Simulation summary

InGaZnO4 (IGZO) (P2/m), complex of Ga-site Si and an In vacancy defect, with an ordered cation distribution, In sublattice site surrounded by 6 O at 2.19 Å on average, net spin moment 2 μB when the charge is +2 and 1 μB when it is +1; r2SCAN meta-GGA (remark: the same atoms are lower as another defect; from an extrapolated curve; such values missed their lab check); E(q = +2, Req of q = +1) − E(q = +2, Req of q = +2): 0.96 eV
HI adsorbed on Ru(0001) precovered with 1.3 dmbd per nm², 1.59 nm² cell, dmbd: 2,3-dimethylbutadiene; rev-vdW-DF2 (remark: this method missed its lab check on clean surfaces); adsorption energy (negative values indicate binding): -0.73 eV
a-InGaZnO (In:Ga:Zn = 1:4:1), O atom (neighbours Ga at 1.85 Å (which has 4 O), Ga at 1.92 Å (5 O), Ga at 1.95 Å (4 O); 3.72 Å from the defect) at interstitial H (charge -1; as H on metal; nearest metals In at 1.9 Å, Ga at 1.9 Å, Zn at 2.6 Å, Ga at 2.8 Å and Zn at 3.1 Å); HSE06 ΔSCF on r2SCAN geometries (remark: not checked against measurements; a learned potential made the glass; usually not the lowest form at this charge; includes a lasting rearrangement of the glass; without the cell's charged background, about 0.2 eV higher per unit of positive charge); EB(O 1s) − ⟨EB(O 1s, defect-free film)⟩: -0.14 eV
zinc-blende SiGe (F-43m), Sb on Si's site next to interstitial F, an ordered alloy, charge 0, atom: Sb with 1 F at 2.57 Å and 4 Ge at 2.59 to 2.64 Å, part of the defect; PBEsol ΔSCF on r2SCAN geometries (remark: such values missed their lab check, which had only other elements; one k-point can split like atoms by about 0.3 eV); Sb 3d core-level binding energy shift relative to substitutional Sb on the Si site in charge state +1: -0.34 eV